Al7As4Sb3 in R3m, -4.5% biaxial strain in the (0001) plane, other dimensions held by PBE -> energy relative to the unstrained cell 52.67 meV/atom, mean in-plane stress, positive in tension -7.788 GPa
wurtzite GaAs in P6_3mc, No. 186, (0001)-plane biaxial strain: +2.4%, cell clamped out of plane by PBE+D3(BJ) -> energy relative to the unstrained cell 13.71 meV/atom, mean in-plane stress, positive in tension 3.730 GPa
wurtzite BeTe in P6_3mc, No. 186, ε_[11-20] = +0.75%, uniaxial by LDA -> energy relative to the unstrained cell 0.340 meV/atom, uniaxial stress, positive in tension 0.840 GPa
Mo6CaS8 in R-3, +0.8% uniaxial strain along [0001] by PET-OMat-S (machine-learned potential) -> energy relative to the unstrained cell 0.561 meV/atom, uniaxial stress, positive in tension 1.177 GPa
RhSi in P21/c, -2.4% uniaxial strain along [001] by PBE -> energy relative to the unstrained cell 5.836 meV/atom, uniaxial stress, positive in tension -5.676 GPa
rhombohedral ZnSnN2 in R3m, No. 160, +1.5% biaxial strain parallel to (11-20) by SevenNet-0 (machine-learned potential) -> energy relative to the unstrained cell 4.759 meV/atom, mean in-plane stress, positive in tension 3.549 GPa
baddeleyite-type TiO2, (100)-plane biaxial strain: +3%, cell clamped out of plane by PBEsol -> energy relative to the unstrained cell 19.98 meV/atom, mean in-plane stress, positive in tension 9.068 GPa
AgO in I41/a, +1.5% biaxial strain in the (100) plane by PBEsol -> energy relative to the unstrained cell 1.092 meV/atom, mean in-plane stress, positive in tension 1.034 GPa
monoclinic YSc4N5 in C2/m, No. 12, (010)-plane biaxial strain: -4.5%, cell clamped out of plane by PET-OMAD-S (machine-learned potential) -> energy relative to the unstrained cell 78.62 meV/atom, mean in-plane stress, positive in tension -26.16 GPa
monoclinic ordered ZrW0.5Mo0.5N2 in Cm, No. 8, (001)-plane biaxial strain: +1%, cell clamped out of plane by PET-OMAD-S (machine-learned potential) -> energy relative to the unstrained cell 4.663 meV/atom, mean in-plane stress, positive in tension 6.631 GPa
orthorhombic CrTaO4 in Cmmm, No. 65, -2% biaxial strain parallel to (001) by MACE-MPA-0 (machine-learned potential) -> energy relative to the unstrained cell 11.05 meV/atom, mean in-plane stress, positive in tension -8.060 GPa
tetragonal MoAg in P4/mmm, No. 123, +1.2% biaxial strain parallel to (001) by AM05 (remark: doubtful) -> energy relative to the unstrained cell 5.729 meV/atom
monoclinic ordered Mg0.5Zn0.5O in Cm, No. 8, (010)-plane biaxial strain: +2%, cell clamped out of plane by rigid-ion Morse (force field) -> energy relative to the unstrained cell 7.970 meV/atom, mean in-plane stress, positive in tension 5.170 GPa
Cd2HgSTe2 in Imm2, +0.8% uniaxial strain along [001] by PBEsol -> energy relative to the unstrained cell 0.131 meV/atom, uniaxial stress, positive in tension 0.189 GPa
orthorhombic NaLaTi2O6 in Amm2, No. 38, -2.4% biaxial strain parallel to (010) by PBEsol -> energy relative to the unstrained cell 16.65 meV/atom, mean in-plane stress, positive in tension -9.708 GPa
GaAlP2 in P3m1, -1.2% biaxial strain in the (11-20) plane by SevenNet-l3i5 (machine-learned potential) -> energy relative to the unstrained cell 2.987 meV/atom, mean in-plane stress, positive in tension -1.927 GPa
NaCl-type NdS, ε_[001] = -2.4%, uniaxial by CHGNet 0.3.0 (machine-learned potential) -> energy relative to the unstrained cell 5.929 meV/atom, uniaxial stress, positive in tension -3.470 GPa
monoclinic Si2COS in Cc, No. 9, ε_[010] = -2.4%, uniaxial by SevenNet-l3i5+D3(BJ) (machine-learned potential) -> energy relative to the unstrained cell 1.725 meV/atom, uniaxial stress, positive in tension -1.466 GPa
rhombohedral Mg2Cd4ZnS7 in R-3m, No. 166, -2% biaxial strain parallel to (0001) by PBE -> energy relative to the unstrained cell 6.968 meV/atom, mean in-plane stress, positive in tension -2.960 GPa
trigonal ordered CdSe0.5Te0.5 in P3m1, No. 156, -1.5% biaxial strain parallel to (0001) by PBE -> energy relative to the unstrained cell 3.705 meV/atom, mean in-plane stress, positive in tension -1.089 GPa
orthorhombic Ga2O3 in Pbcn, No. 60, +1.2% biaxial strain parallel to (001) by SevenNet-0 (machine-learned potential) -> energy relative to the unstrained cell 3.070 meV/atom, mean in-plane stress, positive in tension 4.099 GPa
FeCoNi in P3m1, +1.5% biaxial strain in the (0001) plane by MEAM (force field) -> energy relative to the unstrained cell 5.244 meV/atom, mean in-plane stress, positive in tension 4.792 GPa
monoclinic CuInW2O8 in C2/c, No. 15, -1% biaxial strain parallel to (001) by PBEsol -> energy relative to the unstrained cell 1.638 meV/atom, mean in-plane stress, positive in tension -2.015 GPa
monoclinic TaNbO5 in P2_1/m, No. 11, ε_[010] = +1.2%, uniaxial by PBE -> energy relative to the unstrained cell 3.465 meV/atom, uniaxial stress, positive in tension 7.130 GPa
Nb2AsP in Pc, +1.5% uniaxial strain along [010] by CHGNet 0.3.0+D3(BJ) (machine-learned potential) -> energy relative to the unstrained cell 1.666 meV/atom, uniaxial stress, positive in tension 2.098 GPa
GeSiO4 in P21, +1.5% biaxial strain in the (001) plane by PBE -> energy relative to the unstrained cell 0.638 meV/atom, mean in-plane stress, positive in tension 0.749 GPa
orthorhombic NbTi2Si6 in C222, No. 21, ε_[010] = -0.75%, uniaxial by PET-OMAD-S (machine-learned potential) -> energy relative to the unstrained cell 0.664 meV/atom, uniaxial stress, positive in tension -2.030 GPa
orthorhombic PtNi3Si4 in Cmc2_1, No. 36, uniaxial [010] strain of +1.6%, laterally clamped by PET-OMAD-S (machine-learned potential) -> energy relative to the unstrained cell 2.409 meV/atom, uniaxial stress, positive in tension 3.742 GPa
Ge3Si7 in Imm2, +3% biaxial strain in the (001) plane by GFN1-xTB (tight binding) -> energy relative to the unstrained cell 14.42 meV/atom, mean in-plane stress, positive in tension 3.263 GPa
Ge9Si in I-4m2, +3.6% shear strain between [001] and [100] by PBE+D3 -> energy relative to the unstrained cell 5.353 meV/atom, shear stress 2.035 GPa
Cu2O in Pn-3m, +1.5% uniaxial strain along [001] by rigid-ion Morse (force field) -> energy relative to the unstrained cell -0.112 meV/atom, uniaxial stress, positive in tension -0.187 GPa
NiCu5 in C2/m, +2% biaxial strain in the (001) plane, other dimensions held by PET-OMAD-S (machine-learned potential) -> energy relative to the unstrained cell 10.01 meV/atom, mean in-plane stress, positive in tension 6.863 GPa